Computed values

- Mg₄Sn₃GeAs₈ (space group #1): GGA-PBEsol hole mass (harmonic mean over directions) 0.169 m_e
- WNi₈ (space group #139), +2.4% [100] uniaxial strain: GGA-PBEsol density of states within about 0.2 eV of the Fermi level 1.209 states/eV per atom, energy relative to the unstrained cell 5.053 meV/atom, uniaxial stress, positive in tension 5.877 GPa
- Hf₆CoSe₂ (space group #189), +2.4% [11̄00] uniaxial strain: r²SCAN density of states within about 0.2 eV of the Fermi level 0.488 states/eV per atom, energy relative to the unstrained cell 5.155 meV/atom, uniaxial stress, positive in tension 3.774 GPa
- HoFe₃Cu₂ (space group #191): GGA-PBEsol lattice constant a 4.817 Å, lattice constant c 4.101 Å, density 9.260 g/cm³, mean distance to the nearest neighbour 2.494 Å
- Ga2Al4P5As (space group P3m1), -3% biaxial strain in the (0001) plane: HSE onset of strong absorption (10 per μm) 3.931 eV, reflectance at 589 nm 23.94 %, refractive index at 589 nm 2.916, extinction coefficient at 589 nm 0.000, refractive index at 193 nm 2.350, extinction coefficient at 193 nm 3.086
- Ti₄ZnRh (space group #129), +1.5% uniaxial deformation along [110], cell otherwise fixed: PET-OMAD-S (machine-learned potential) energy relative to the unstrained cell 2.071 meV/atom, uniaxial stress, positive in tension 2.891 GPa
- Mn2Co3Al (space group Cmmm): GGA-PBEsol net moment 1.34 μB per atom
- BaMgCu (space group #129), biaxial ε_∥ = +2%, (001) plane: PET-OMAD-S (machine-learned potential) volume 27.4 Å³ per atom